r2SCAN meta-GGA run on L12 CrPt3 (Pm-3m), Hf substituting for Cr, 1 in 8 finished: density of states within about 0.4 eV of the Fermi energy = 1.042 states/eV per atom, near-E_F spin polarization = 45.73 %, net spin magnetisation per cell = 21.38 μ_B, maximum local spin moment = 3.291 μ_B
DFT (PBEsol) run on Rh2Ta (P63/mmc) finished: density of states within about 0.4 eV of the Fermi energy = 0.755 states/eV per atom
HSE06 hybrid DFT run on Sn16Ga2Ag9 (Cm), closely spaced impurity pair finished: density of states within about 0.4 eV of the Fermi energy = 0.345 states/eV per atom
r²SCAN+SOC run on Pt12W (Im-3) finished: density of states within about 0.4 eV of the Fermi energy = 0.979 states/eV per atom
HSE12 run on AlZr3C2 MAX phase finished: density of states within about 0.4 eV of the Fermi energy = 0.203 states/eV per atom
MS1 run on AlFeMnNb (F-43m), neutral Al-on-Nb antisite defect, 32-atom simulation cell finished: density of states within about 0.4 eV of the Fermi energy = 0.538 states/eV per atom, near-E_F spin polarization = -70.39 %, net spin magnetisation per cell = 9.994 μ_B, maximum local spin moment = 2.524 μ_B
r²SCAN+SOC run on TaNbW2C3 (R3m), Si substituting for C (site 3 of 3), 1 in 12 finished: density of states within about 0.4 eV of the Fermi energy = 0.424 states/eV per atom
r2SCAN meta-GGA run on TaMoS3Se (Pmc21) finished: density of states within about 0.4 eV of the Fermi energy = 0.420 states/eV per atom